DFT results

Q: What does DFT (r2SCAN) give for Re at the Ti position in rutile TiO2 (P42/mnm, no. 136) (N↑ − N↓ equivalent to 1 μB at q = +2 and 2 μB at q = +1, higher-lying local minimum at q = +1) (remark: depends on the cell's size; the host also self-traps holes; such energies were too low in their lab check)?
A: The vertical emission energy for radiative hole capture at charge state +1 is 0.95 eV.

Task: estimate the DD-r2SCAN result for C at the O position in monoclinic ZrO2 (P21/c, no. 14) (on O bonded to 4 Zr at 2.21 Å on average, magnetization 0 μB per cell at charge 0 and 1 μB per cell at charge -1, not the lowest-energy form at charge 0) (remark: one charge is never the lowest (negative U); a lower electronic state was found; the host also self-traps holes; such values missed their lab check).
Answer: vertical emission energy for radiative hole capture at charge state -1 1.03 eV

Q: What does DFT (r2SCAN) give for a substitutional W dopant in C (Fd-3m, no. 227) (N↑ − N↓ equivalent to 1 μB at q = -1 and 0 μB at q = -2, higher-lying local minimum at q = -1) (remark: such energies were too low in their lab check)?
A: The classical (Franck-Condon) emission energy for radiative electron capture at charge -1 is 1.19 eV, the vertical excitation energy from the defect level to the CBM, initial charge state -2 is 1.84 eV, the vertical emission energy for radiative hole capture at charge state -2 is 2.52 eV and the vertical photoionization energy for hole emission from charge state -1 is 3.16 eV.

Q: What does hybrid DFT (HSE06) give for an O monovacancy neighboring W at the Hf position in monoclinic HfO2 (on O bonded to 4 Hf at 2.20 Å on average, magnetization 2 μB per cell at charge +2 and 1 μB per cell at charge +1, not the lowest-energy form at charge +2) (remark: such energies were too low in their lab check)?
A: The classical (Franck-Condon) emission energy for radiative electron capture at charge +2 is 1.54 eV and the vertical excitation energy from the defect level to the CBM, initial charge state +1 is 3.71 eV.

Task: estimate the hybrid DFT (HSE06) result for P on Si's site next to a vacancy of Si in alpha-quartz SiO2 (P3221) (net spin 1 μB at charge 0 and 0 μB at charge -1, in a metastable form at charge 0) (remark: such energies were too low in their lab check).
Answer: classical (Franck-Condon) emission energy for radiative electron capture at charge 0 3.89 eV, vertical excitation energy from the defect level to the CBM, initial charge state -1 6.82 eV, vertical emission energy for radiative hole capture at charge state -1 1.00 eV and vertical photoionization energy for hole emission from charge state 0 3.93 eV

Q: What does HISS give for an O monovacancy neighboring Mg at the Zn position in ZnO (total magnetic moment 1 μB for q = +1 and 0 μB for q = 0) (remark: one charge is never the lowest (negative U); the pair isn't bound at some charges; such values missed their lab check)?
A: The classical (Franck-Condon) emission energy for radiative electron capture at charge +1 is 0.10 eV, the vertical excitation energy from the defect level to the CBM, initial charge state 0 is 2.60 eV, the vertical emission energy for radiative hole capture at charge state 0 is 0.86 eV and the vertical photoionization energy for hole emission from charge state +1 is 3.36 eV.

Task: estimate the HISS result for Ti at the Ga position in GaSb (total magnetic moment 1 μB for q = 0 and 2 μB for q = -1) (remark: such values missed their lab check).
Answer: classical (Franck-Condon) emission energy for radiative electron capture at charge 0 0.57 eV, vertical excitation energy from the defect level to the CBM, initial charge state -1 0.71 eV, vertical emission energy for radiative hole capture at charge state -1 0.37 eV and vertical photoionization energy for hole emission from charge state 0 0.51 eV

Task: estimate the DFT (r2SCAN) result for a N monovacancy neighboring As at the N position in GaN (N↑ − N↓ equivalent to 0 μB at q = +3 and 1 μB at q = +2, higher-lying local minimum at q = +2) (remark: one charge is never the lowest (negative U); one charge would lose its carrier to a band; such energies were too low in their lab check).
Answer: classical (Franck-Condon) emission energy for radiative electron capture at charge +3 1.56 eV and vertical photoionization energy for hole emission from charge state +3 0.81 eV

Q: What does HISS give for N in an interstitial position neighboring a substitutional Ge dopant in Si (N↑ − N↓ equivalent to 1 μB at q = 0 and 0 μB at q = -1, higher-lying local minimum at q = 0) (remark: such values missed their lab check)?
A: The classical (Franck-Condon) emission energy for radiative electron capture at charge 0 is 0.70 eV, the vertical excitation energy from the defect level to the CBM, initial charge state -1 is 1.06 eV, the vertical emission energy for radiative hole capture at charge state -1 is 0.36 eV and the vertical photoionization energy for hole emission from charge state 0 is 0.72 eV.

Task: estimate the DFT (r2SCAN) result for an In monovacancy neighboring Si at the Ga position in InGaZnO4 (P2/m, no. 10) (cation-ordered structure, In site coordinated by 6 O, average distance 2.19 Å, total magnetic moment 2 μB for q = 0 and 1 μB for q = -1) (remark: one charge is never the lowest (negative U); the same atoms are lower as another defect; such energies were too low in their lab check).
Answer: classical (Franck-Condon) emission energy for radiative electron capture at charge 0 1.16 eV and vertical photoionization energy for hole emission from charge state 0 0.63 eV

Task: estimate the hybrid DFT (HSE06) result for Co at the Hf position in hafnon (HfSiO4) (total magnetic moment 4 μB for q = -1 and 3 μB for q = -2) (remark: such energies were too low in their lab check).
Answer: classical (Franck-Condon) emission energy for radiative electron capture at charge -1 3.73 eV, vertical excitation energy from the defect level to the CBM, initial charge state -2 5.68 eV, vertical emission energy for radiative hole capture at charge state -2 1.56 eV and vertical photoionization energy for hole emission from charge state -1 3.52 eV

Task: estimate the DD-r2SCAN result for a substitutional Sn dopant neighboring a substitutional S dopant in Ge (total magnetic moment 0 μB for q = +2 and 1 μB for q = +1) (remark: such values missed their lab check).
Answer: classical (Franck-Condon) emission energy for radiative electron capture at charge +2 0.44 eV, vertical excitation energy from the defect level to the CBM, initial charge state +1 0.51 eV, vertical emission energy for radiative hole capture at charge state +1 0.19 eV and vertical photoionization energy for hole emission from charge state +2 0.26 eV